First-principles data

the SiH$_{2}$N(CH$_{3}$)$_{2}$* fragmentation step giving N(CH$_{3}$)$_{2}$* + SiH$_{2}$* on a Ti$_{5}$Si$_{3}$(0001) slab with an Si/Ti mixed termination was studied in rev-vdW-DF2 (remark: the program warned about an electronic state), where its d$_{TS}$(N-Si), breaking bond equals 3.27 Å, its TS imaginary mode frequency with a frozen slab (absolute value) equals 118 cm^-1, its Bader charge on the adsorbate in the transition state (net) equals -1.21 e and its zero-point energy correction to the forward activation energy equals -0.06 eV.